With r2SCAN meta-GGA, we obtain for Mo2WAl [P4/mmm] a D(E) averaged from about 0.2 eV below to about 0.2 eV above EF of 0.838 states/eV per atom, an average electron speed at the Fermi level of 3.496 10⁵ m/s, a Voigt–Reuss–Hill shear modulus of 85.93 GPa, a polycrystalline Young's modulus (Hill) of 229.8 GPa, a C11 of 313.8 GPa and a C12 of 192.7 GPa.

With LDA (VWN), we obtain for tetragonal Al-Pd-Au compound AlPdAu6 [I4/mmm, No. 139] (lattice fixed to that of MgPdAu6) a D(E) averaged from about 0.2 eV below to about 0.2 eV above EF of 0.304 states/eV per atom.

Calculations on cubic copper oxide CuO [F-43m, No. 216] with r2SCAN meta-GGA yield a D(E) averaged from about 0.2 eV below to about 0.2 eV above EF of 1.158 states/eV per atom and an average electron speed at the Fermi level of 2.869 10⁵ m/s.

Calculations on IrCu4Al5 [P4/m] with WC yield a D(E) averaged from about 0.2 eV below to about 0.2 eV above EF of 0.244 states/eV per atom.